Calculated properties

Q: What does HSE06 give for the (100) Pd5Ag4 surface (I4/mmm) (8.4 Å thin film)?
A: The density of states within about 0.2 eV of the Fermi energy is 0.435 states/eV per atom.

Q: What does optPBE-vdW give for CaRhSiN (P4/nmm)?
A: The density of states within about 0.4 eV of the Fermi energy is 0.183 states/eV per atom.

Q: What does r2SCAN give for the (001) ScHfAg surface (Pnma) (12.1 Å thin film)?
A: The mean nearest-neighbour distance is 2.946 Å, the distance between the top and bottom atomic planes of the slab is 10.01 Å and the shortest interatomic distance is 2.915 Å.

Q: What does DD-RSH-CAM give for Ga7AlN8 (P3m1)?
A: The theoretical largest Eg near the Fermi energy is 3.932 eV and the theoretical E_LUMO − E_HOMO is 3.932 eV.

Q: What does r2SCAN give for copper substituting for manganese (site 3 of 3) in La2Mn3RhP4 (P-4m2) (1/9 substitution)?
A: The spin polarization P close to the Fermi level is -3.05 % and the largest on-site spin moment is 3.517 Bohr magnetons.

Q: What does HISS give for a neutral Ga-on-Au antisite in Y3Au2Ga (P4/mmm) (24-atom cell)?
A: The density of states within about 0.4 eV of the Fermi energy is 0.425 states/eV per atom.

Q: What does r2SCAN+D3(BJ) give for Al2InGaTeSe3 (Pm) (remark: doubtful)?
A: The CBM effective mass is 0.37 m_e.

Q: What does PBEsol give for arsenic substituting for oxygen (5-fold site) in Cs3ReO4 (Imm2) (x_As = 25%)?
A: The lattice parameter along the a axis is 6.397 Å, the lattice parameter b is 9.956 Å, the unit-cell parameter c is 7.628 Å, the average distance from the impurity site to its closest neighbour is 2.343 Å and the per-atom volume change ΔV/V0 is 22.26 %.

Q: What does AM05 give for zirconium substituting for titanium in cubic titanium trialuminide (1/8 substitution) (remark: doubtful: it includes the strain energy of another functional's geometry)?
A: The substitution energy is -0.29 eV.

Q: What does AM05 give for the (100) SrScAgTe3 surface (P21/m) (16.2 Å thin film) (remark: doubtful: it includes the strain energy of another functional's geometry)?
A: The γ_surf is 0.55 J m-2.

Q: What does LDA give for the (100) MgCdZn3Te5 surface (Imm2) (4.4 Å thin film)?
A: The theoretical energy gap is 2.26 eV.

Q: What does PBEsol+DMFT give for Ni2Mo3O8 (P63mc)?
A: The highest long-lived on-site d-electron moment in the paramagnetic (PM) phase is 1.906 Bohr magnetons and the instantaneous d-shell moment (maximum over sites) is 1.938 Bohr magnetons.

Q: What does M06-SX give for N substituting for O (site 4 of 4) in Ti3VO8 (P2/m) (1 in 32)?
A: The theoretical largest Eg near the Fermi energy is 3.182 eV, the theoretical E_LUMO − E_HOMO is 3.182 eV, the cell spin magnetic moment is 3 Bohr magnetons and the largest on-site spin moment is 1.046 Bohr magnetons.

Q: What does HSE06 give for the (110) La2Ni surface (C2/m) (10.5 Å thin film)?
A: The work function Φ is 2.69 eV.

Task: estimate the HSE12+SOC result for the (111) surface of NbRh3 (Pm-3m) (6.7 Å film).
Answer: density of states within about 0.2 eV of the Fermi energy 0.623 states/eV per atom

Task: estimate the r2SCAN+SOC result for the (11-20) Nb4GeC2Sb surface (P-6m2) (8.2 Å thin film).
Answer: density of states within about 0.2 eV of the Fermi energy 0.653 states/eV per atom